Calculated properties

1. NbCr<sub>2</sub> in #227, on the lattice of VCr2: DFT-r2SCAN lowest q = 0 optical phonon frequency ν<sub>opt</sub> (minus sign if imaginary) 230.5 1/cm
2. TiO2(B) in C2/m, +0.5% uniaxial strain along [001]: DFT-r2SCAN lowest q = 0 optical phonon frequency ν<sub>opt</sub> (minus sign if imaginary) 129.1 1/cm, ε<sub>∞</sub> (isotropic average) 5.527, static refractive index n(0) averaged over directions 2.351; vs experiment: unstrained TiO2 (phase not stated): refractive index 2.71 (average index); unstrained TiO2 (rutile, P42/mnm): electronic permittivity 7 (single crystal, direction not clearly stated)
3. TaNi<sub>5</sub> in #216: SevenNet-0 (machine-learned potential) lowest q = 0 optical phonon frequency ν<sub>opt</sub> (minus sign if imaginary) -54.50 1/cm
4. Hf2MoCN2 in #44: DFT-PBEsol lowest q = 0 optical phonon frequency ν<sub>opt</sub> (minus sign if imaginary) 121.5 1/cm
5. β-Cu2HgI4 in I-42m: MACE-MPA-0+D3(BJ) (machine-learned potential) lowest q = 0 optical phonon frequency ν<sub>opt</sub> (minus sign if imaginary) 32.11 1/cm
6. Ag2ZnGeTe4 in I-4, +1.2% shear strain between [100] and [001]: DFT-r2SCAN lowest q = 0 optical phonon frequency ν<sub>opt</sub> (minus sign if imaginary) 27.60 1/cm
7. SrCaNCl in #160: PET-MAD-S 1.6 (machine-learned potential) lowest q = 0 optical phonon frequency ν<sub>opt</sub> (minus sign if imaginary) 122.4 1/cm
8. Sn<sub>5</sub>Si<sub>2</sub>C in #156: PET-OMAD-S (machine-learned potential) lowest q = 0 optical phonon frequency ν<sub>opt</sub> (minus sign if imaginary) 25.93 1/cm
9. antiperovskite Sr3SnO in Pm-3m: N12 lowest q = 0 optical phonon frequency ν<sub>opt</sub> (minus sign if imaginary) 89.13 1/cm
10. SnTaF<sub>6</sub> in #225, on the lattice of FeTaF6: PET-OMat-S (machine-learned potential) lowest q = 0 optical phonon frequency ν<sub>opt</sub> (minus sign if imaginary) -168.9 1/cm
11. PtPdPb in #12: DFT-PBEsol lowest q = 0 optical phonon frequency ν<sub>opt</sub> (minus sign if imaginary) 54.29 1/cm
12. MgZr3N in Pm-3m: DFT (LDA) lowest q = 0 optical phonon frequency ν<sub>opt</sub> (minus sign if imaginary) 177.2 1/cm
13. Nb<sub>3</sub>As in #223: HISS lowest q = 0 optical phonon frequency ν<sub>opt</sub> (minus sign if imaginary) 120.1 1/cm
14. SnReS<sub>3</sub>Se in #156: rVV10 lowest q = 0 optical phonon frequency ν<sub>opt</sub> (minus sign if imaginary) 24.53 1/cm
15. Ni<sub>5</sub>Al<sub>3</sub> in #65, +3% biaxial strain in the (010) plane, other dimensions held: DFT-r2SCAN lowest q = 0 optical phonon frequency ν<sub>opt</sub> (minus sign if imaginary) 111.4 1/cm
16. BaIr<sub>2</sub>Cu in #160, -2.4% biaxial strain in the (0001) plane: DFT-PBEsol lowest q = 0 optical phonon frequency ν<sub>opt</sub> (minus sign if imaginary) 56.04 1/cm